DFT results

* monoclinic zirconia, H interstitial defect neighboring Al substituting for Zr, charge +1, spin 1/2, about C1 symmetry, nucleus: Zr with 7 O at 2.02 to 2.33 Å, 2.14 Å from the atom with the most spin: PBEsol on HSE06 geometries (remark: a lower, rearranged state exists; the isotropic part is numerically unsure by about 3 MHz; the isotropic part lacks core polarization) ⁹¹Zr Fermi contact term A_iso 9.99 MHz
* HZO (HfZrO₄) (space group Pc), Ti substituting for Hf neighboring F substituting for O, polar orthorhombic phase, Hf and Zr in alternate (001) planes, charge +2, spin 1/2, on the O site with 1 Hf and 2 Zr at a mean 2.11 Å, about C1 symmetry, nucleus: Zr with 7 O at 2.02 to 2.36 Å, 2.36 Å from the atom with the most spin: r²SCAN on HSE06 geometries (remark: hardly checked against measurements for such a metal; the isotropic part is numerically unsure by about 3 MHz; the isotropic part lacks core polarization; in a test radical the isotropic part was over 25% off the all-electron value) ⁹¹Zr Fermi contact term A_iso 3.16 MHz